{"formula": "SiH3I(ads) → SiH3(ads) + I(ads) on TiSi2(111) (C54 phase, Si termination, Si precoverage 15.4 nm⁻²)", "case": "cell cross-section 1.36 nm^2", "xc": "RPBE//rev-vdW-DF2", "remark": "the surface itself rearranges; the layer is metastable", "energy of the transition state relative to the gas-phase reactant [eV]": 0.63}
{"formula": "β-Si3N4(0001) (6.0 NH2/nm², 6.0 NH/nm²)", "case": "Al atom (in CH5AlN; bonded to N and C, and to 3 N of the surface) of the adsorbed product of the step N-AlMe2* + NH3 → N-AlMe(NH2)* + CH4 (earlier: AlMe3 monomer binds at N-H and loses Me as CH4), adsorbed at an areal density of 0.67/nm²", "xc": "r²SCAN+rVV10", "remark": "the product may have lower forms", "bond length Al-N [Å]": 1.87, "bond length Al-C [Å]": 2.00, "shortest bond length Al-N (to the surface) [Å]": 1.88, "longest bond length Al-N (to the surface) [Å]": 2.24, "height above the adsorbate-free surface's top heavy atom [Å]": 0.2}
{"formula": "free-standing 2H-MoSe2 monolayer with an Mo interstitial inside the layer", "xc": "HSE06", "remark": "the same atoms are lower as another defect; such values missed their lab check", "transition level above valence band (+1/0) [eV]": 0.62, "transition level below conduction band (+1/0) [eV]": 1.36, "transition level relative to the vacuum level (+1/0) [eV]": -5.10, "transition level above valence band (0/-1) [eV]": 1.65, "transition level below conduction band (0/-1) [eV]": 0.32, "transition level relative to the vacuum level (0/-1) [eV]": -4.07}
{"formula": "Cu2O(100) model of the Cu native oxide, with 5.6 bridging OH sites per nm²", "case": "reaction O-H* + Hf(NMe2)4 → O-Hf(NMe2)3* + HNMe2 (Hf(NMe2)4 = tetrakis(dimethylamido)hafnium) at a full inhibitor layer of 3-hexyne (bound by hexyne + H* → C6H11*; 2.8 per nm²), 1.43 nm² slab cell, gas phase at 10 Pa", "xc": "transition-state theory on HSE06-D3(BJ)//r²SCAN+rVV10", "remark": "not checked against measurements; with estimated vibrations", "Arrhenius activation energy of the reaction from the adsorbed state (250 °C) [eV]": 2.17, "log10 of the rate constant of the reaction from the adsorbed state in s⁻¹ (250 °C)": -11.0, "log10 of the reverse rate constant in s⁻¹ (250 °C)": 11.7, "log10 of the reaction probability per collision (250 °C)": -25.4}
{"formula": "cyclo[C(CH)CHCHCHCH](ads) + O(ads) → cyclo[C(C)CHCHCHCH](ads) + OH(ads) on Ru(0001)", "xc": "optB88-vdW//rev-vdW-DF2", "remark": "not checked against measurements", "reaction energy (each species adsorbed separately) [eV]": 0.48}
{"formula": "TiCl4 adsorbed on Al-terminated Al3Ti(110)", "xc": "optB88-vdW//rev-vdW-DF2", "remark": "the same calculation in rev-vdW-DF2 missed its lab check on binding energies", "harmonic free energy of adsorption at 10 Pa (200 °C) [eV]": -1.03, "harmonic free energy of adsorption at 10 Pa (300 °C) [eV]": -0.76, "harmonic free energy of adsorption at 10 Pa (400 °C) [eV]": -0.50}
{"formula": "Ta", "sg": "Im-3m", "case": "interstitial N", "xc": "r2SCAN", "relaxation volume (216-site supercell) [Å³]": 6.9, "distance from the defect atom to the nearest Ta atom [Å]": 2.02, "Bader charge of the N defect atom [e]": -1.84}
{"formula": "rutile GeO2", "sg": "P42/mnm", "case": "C on O's site, neutral, 1e20 defects/cm³", "xc": "r²SCAN + T-matrix and Boltzmann transport", "remark": "this method missed its lab check; the change in the bonds probably reaches beyond the atoms calculated", "mean phonon-defect scattering rate from the mass change alone (1.5 THz) [ns⁻¹]": 0.00045, "mean phonon-defect scattering rate from the mass change alone (2 THz) [ns⁻¹]": 0.0014, "mean phonon-defect scattering rate from the mass change alone (3 THz) [ns⁻¹]": 0.0062, "mean phonon-defect scattering rate from the mass change alone (4 THz) [ns⁻¹]": 0.017, "mean phonon-defect scattering rate from the mass change alone (6 THz) [ns⁻¹]": 0.12, "mean phonon-defect scattering rate from the mass change alone (8 THz) [ns⁻¹]": 0.78}
{"formula": "amorphous In-Ga-Zn oxide (In:Ga:Zn = 2:2:1)", "case": "Zn atom (bonded to 4 O at 1.95 to 2.01 Å), defect-free, quenched sample 7", "xc": "r2SCAN", "remark": "such values missed their lab check; a learned potential made the glass; the sign means little, as η is near 1", "quadrupole coupling C_Q of ⁶⁷Zn [MHz]": -11.8, "field-gradient asymmetry η": 0.91}
{"formula": "wurtzite Al0.67Sc0.33N with Y on 8.33% of the cation sites", "case": "(0001) film at +1% biaxial strain, one quasi-random Al28Sc16Y4N48 cell, single domain", "xc": "r²SCAN+rVV10", "clamped-ion piezoelectric constant e33 [C/m²]": -0.42, "internal-strain part of the piezoelectric constant e33 [C/m²]": 3.36, "clamped-ion elastic constant C33 [GPa]": 335}
{"formula": "4H-silicon carbide", "case": "Ti_C, 4H polytype, hexagonal C site, charge state +2, Ti relaxed off-center, resembling a vacancy-interstitial pair, free-carrier scattering neglected, defect concentration 1×10²⁰ cm⁻³, directionally averaged", "xc": "PBEsol (partly with r²SCAN force constants) + T-matrix and Boltzmann transport", "remark": "the same calculation in r2SCAN missed its lab check on dopants that give free carriers; the defect's scattering is probably a little low; from a small supercell, whose images affect the defect strongly", "lattice thermal conductivity at 300 K (free paths limited by boundaries to 20 nm) [W/(m K)]": 20.1, "lattice thermal conductivity at 300 K (free paths limited by boundaries to 100 nm) [W/(m K)]": 36.7, "lattice thermal conductivity at 300 K (free paths limited by boundaries to 1000 nm) [W/(m K)]": 62.6}
{"formula": "GaN", "sg": "P63mc", "case": "Ti on Ga's site at the inversion domain boundary of the type IDB* on (10-10), charge +1", "xc": "HSE06 on r²SCAN geometries", "remark": "not checked against measurements", "segregation energy (on the site nearest the fault plane, negative if bound) [eV]": -0.088, "segregation energy (on the lowest site near the fault, negative if bound) [eV]": -0.139}
{"formula": "dichloro(tetramethylethylenediamine)cobalt adsorbed on α-cristobalite SiO2(101) with 4.9 single silanols per nm²", "case": "not dissociated, surface concentration 0.61E14 cm-2", "xc": "RPBE-D3//r²SCAN+rVV10", "remark": "the same calculation in r2SCAN+rVV10 missed its lab check", "adsorption energy (negative if bound) [eV]": -1.15}
{"formula": "HF attack on a Si(OSiH3)2(OCH3)-OSiH3 cluster representing SiO2 with Si–O bond rupture in aqueous medium", "case": "extra explicit waters: 3, etchant: 1 M, mechanism: associative", "xc": "ωB97M-V/SMD//B3LYP-D4", "remark": "this method missed its lab check", "electronic energy of the product complex relative to the separated reactants [kJ/mol]": -38.4}
{"formula": "m-hafnium dioxide", "case": "F_O-V_O, on O bonded to 3 Hf at 2.08 Å on average and O bonded to 3 Hf at 2.08 Å on average, magnetization 1 μB per cell at charge +2 and 0 μB per cell at charge +1, not the lowest-energy form at charge +1", "xc": "DD-r²SCAN", "remark": "the pair isn't bound at some charges; the host also self-traps holes; such values missed their lab check", "emission width at 0 K (hole capture at charge +1) [eV]": 0.49}
{"formula": "B2 YAl", "case": "at the r2SCAN equilibrium geometry", "xc": "PBEsol", "mean Fermi velocity [×10⁵ m/s]": 6.17}
{"formula": "the aqueous cleavage of the Si-Si bond of SiH(GeH3)2-SiH3 (a cluster model of SiGe) by F⁻", "case": "3 further explicit waters, etchant at 1 mol/L, associative path", "xc": "r²SCAN-D4/SMD//B3LYP-D4", "remark": "this method missed its lab check; the change with temperature is unreliable", "log10 of the Eyring rate per bond in s⁻¹ (80 °C, 1 mol/L of etchant)": -5.4}
{"formula": "F dopant at the O site of amorphous In-Zn-O with cation ratio In:Zn = 1:5", "case": "per-site values, averaged", "xc": "HISS", "remark": "a learned potential made the glass; not checked against measurements; the sites that gave a value needn't be typical", "reaction energy of filling the O vacancy (negative if favourable) (from ½F2, charge 0 when empty and +1 when filled, Fermi level at the conduction band minimum) [eV]": -4.76, "reaction energy of filling the O vacancy (negative if favourable) (from ½F2, charge +2 when empty and +1 when filled, Fermi level at the conduction band minimum) [eV]": -4.90}
{"formula": "a-TiO2 with an OH site density of 4.1 sites/nm²", "case": "reaction Ru(tmm)(CO)3 → Ru(tmm)(CO)2* + CO (Ru(tmm)(CO)3 = tricarbonyl(trimethylenemethane)ruthenium) at a full inhibitor layer of butylphosphonic acid (bound by BuPO3H2 + OH* → PC4H10O3* + H2O; 3.4 per nm²), less one molecule per cell,, simulation cell cross-section 1.46 nm²", "xc": "r²SCAN+rVV10", "remark": "not checked against measurements; one patch of a glass that a learned potential made; the reference layer relaxed to a lower form", "reaction energy (from the separated reactants to the adsorbed products) [eV]": 1.95, "reaction energy (from the separated reactants to the separated products) [eV]": 2.08}
{"formula": "gaseous PtMe3(OH)⁺", "case": "doublet, rearranged, cation of: hydroxotrimethylplatinum", "xc": "ωB97X-D3(BJ)", "shortest Pt-C distance [Å]": 2.025, "Pt-O distance [Å]": 1.847}
{"formula": "gaseous RhI3", "case": "name: rhodium triiodide", "xc": "binary-encounter-Bethe (BEB) theory on Hartree-Fock orbitals with an ωB97M-V threshold", "remark": "not checked against measurements; Hartree-Fock's electronic state may differ from DFT's; a ground state's spin is unsure", "electron-impact ionization rate coefficient (Maxwellian electrons, kT = 2 eV) [m³/s]": 1.1e-15, "electron-impact ionization rate coefficient (Maxwellian electrons, kT = 3 eV) [m³/s]": 7.4e-15, "electron-impact ionization rate coefficient (Maxwellian electrons, kT = 5 eV) [m³/s]": 4e-14, "electron-impact ionization rate coefficient (Maxwellian electrons, kT = 10 eV) [m³/s]": 1.7e-13}
{"formula": "AuAl", "sg": "P21/m", "case": "Au-Al divacancy, cell with β = 92°", "xc": "RPBE", "remark": "not checked against measurements", "binding energy (positive if they attract) (Al vacancy and Au vacancy) [eV]": 0.16}
{"formula": "bare Si(100) slab with p(2×2) dimer buckling", "case": "surface Si atom (bonded to 3 Si, and to Si of the adsorbate; 0.2 Å below the adsorbate-free surface's top heavy atom) beside the adsorbed product of the step SiMe3Cl → SiMe3* + Cl*, adsorbed at an areal density of 0.85/nm²", "xc": "r²SCAN on r²SCAN+rVV10 geometries", "remark": "the product may have lower forms", "Bader charge of Si (ground state) [e]": -0.12, "Bader charge of Si (with the core hole, counting its charge) [e]": -1.45}
{"formula": "Mg,O-codoped wurtzite Al0.75Sc0.25N with 4.17% of the cation sites occupied by Mg and 4.17% of the anion sites by O", "case": "unstressed, one Al34Sc12Mg2N46O2 SQS, uniform polarity inversion across the flat-layer hexagonal state", "xc": "r2SCAN", "remark": "not checked against measurements", "switching barrier [meV per formula unit]": 122.2, "energy of the reversed state relative to the start, with the dopants left in place [meV per formula unit]": 9.8}
{"formula": "wet-etch step in which HF and H3O⁺ in water jointly break the Si-O bond of the SiO2 cluster model Si(OH)2F-OSi(OH)3", "case": "reactants plus 3 explicit H2O, preformed etchant complex conc. 1 M, associative mechanism", "xc": "r²SCAN-D4/SMD//B3LYP-D4", "remark": "this method missed its lab check", "Gibbs energy of the reactant complex relative to the separated reactants (25 °C) [kJ/mol]": 16.3, "Gibbs energy of the first transition state relative to the separated reactants (Si-F forms and H transfer, 25 °C) [kJ/mol]": 34.0, "Gibbs energy of the first intermediate relative to the separated reactants (adduct, 25 °C) [kJ/mol]": 26.8, "Gibbs energy of the second transition state relative to the separated reactants (H transfer, 25 °C) [kJ/mol]": 25.8, "Gibbs energy of the second intermediate relative to the separated reactants (adduct, 25 °C) [kJ/mol]": 26.3, "Gibbs energy of the third transition state relative to the separated reactants (Si-O breaks, 25 °C) [kJ/mol]": 35.7}
{"formula": "CH3NHCH* → CH3NHC* + H* on Cu(111)", "xc": "harmonic transition-state theory on RPBE//rev-vdW-DF2", "log10 of the forward rate constant in s⁻¹ (200 °C)": 4.5, "log10 of the forward rate constant in s⁻¹ (300 °C)": 6.0, "log10 of the forward rate constant in s⁻¹ (400 °C)": 7.0, "log10 of the backward rate constant in s⁻¹ (300 °C, per site at unit coverages)": 7.1}
{"formula": "the gas-phase dissociative electron attachment e⁻ + AlMePh → AlPh⁻ + CH3", "xc": "B2GP-PLYP-D3(BJ)//ωB97X-D3(BJ)", "remark": "not checked against measurements", "thermochemical threshold energy at 0 K [eV]": 1.64}
{"formula": "zinc-blende BP", "sg": "F-43m", "case": "interstitial N, charge +1, no free-carrier scattering, 1e20 defects/cm³", "xc": "r²SCAN + T-matrix and Boltzmann transport", "remark": "this method missed its lab check on dopants that give free carriers", "mean phonon-defect scattering rate from the force-constant change alone (1.5 THz) [ns⁻¹]": 0.12, "mean phonon-defect scattering rate from the force-constant change alone (2 THz) [ns⁻¹]": 0.40, "mean phonon-defect scattering rate from the force-constant change alone (3 THz) [ns⁻¹]": 2.5, "mean phonon-defect scattering rate from the force-constant change alone (4 THz) [ns⁻¹]": 12, "mean phonon-defect scattering rate from the force-constant change alone (6 THz) [ns⁻¹]": 110, "mean phonon-defect scattering rate from the force-constant change alone (8 THz) [ns⁻¹]": 91}
{"formula": "clean (110) surface of rutile-phase SnO2 following HCl adsorption to a coverage of 4.7 molecules/nm²", "case": "1.29 nm^2 surface supercell", "xc": "r²SCAN+rVV10", "remark": "sensitive to the slab's thickness", "mean Bader charge before the modification (surface Sn bonded to 1 Cl of the added atoms) [e]": 2.53, "mean Bader charge after the modification (surface Sn bonded to 1 Cl of the added atoms) [e]": 2.53, "mean length of the intact back bonds to O before the modification (surface Sn bonded to 1 Cl of the added atoms) [Å]": 2.035, "mean length of the intact back bonds to O after the modification (surface Sn bonded to 1 Cl of the added atoms) [Å]": 2.076}
{"formula": "Si dangling bond with three Si back-bonds in the near-interface region of Si(001) covered by Si2N2O", "case": "1.0 Å into the Si from interface 2, total charge 0, reaction: Si-H + HF → Si-F + H2", "xc": "r²SCAN + harmonic transition-state theory", "remark": "one path at one site in one model; the bonds that change differ from those named; only H's modes are counted, with one too many at the saddle; no tunnelling; not checked against measurements", "kinetic isotope effect on the forward rate, hydrogen over deuterium (at 125 °C)": 2.0, "kinetic isotope effect on the forward rate, hydrogen over deuterium (at 400 °C)": 1.4, "kinetic isotope effect on the reverse rate, hydrogen over deuterium (at 125 °C)": 1.6, "kinetic isotope effect on the reverse rate, hydrogen over deuterium (at 400 °C)": 1.5}
{"formula": "gas-phase reaction Bi(vinyl)3 → BiH(vinyl)2 + C2H2", "xc": "transition-state theory on ωB97M(2)//PBE0-D3(BJ)", "remark": "not checked against measurements; a lower saddle may have been missed", "log10 of the high-pressure rate constant in s⁻¹ (200 °C)": -17.5, "log10 of the high-pressure rate constant in s⁻¹ (300 °C)": -11.8, "log10 of the high-pressure rate constant in s⁻¹ (400 °C)": -7.9}
{"formula": "bare Mo(110)", "case": "reaction MoCl4* → MoCl3* + Cl* (further dissociation; following MoCl5 → MoCl4* + Cl*; the grafted Mo is bonded to four Mo of the surface), 1.12 nm² cell", "xc": "transition-state theory on rev-vdW-DF2//r²SCAN+rVV10", "remark": "not checked against measurements", "log10 of the rate constant of crossing the barrier in s⁻¹ (100 °C)": 10.2, "log10 of the rate constant of crossing the barrier in s⁻¹ (200 °C)": 10.7, "log10 of the rate constant of crossing the barrier in s⁻¹ (300 °C)": 11.0, "log10 of the rate constant of crossing the barrier in s⁻¹ (400 °C)": 11.2}